Calculated properties

## BNi2 (space group No. 12)
HSEsol results
mean density of states in a window of roughly ±0.2 eV centred on EF: 0.297 states/eV per atom

## ordered MgSi0.5Sn0.5 (space group No. 139)
LDA results
remark: without LO-TO splitting
ω_max(Γ): 239 cm⁻¹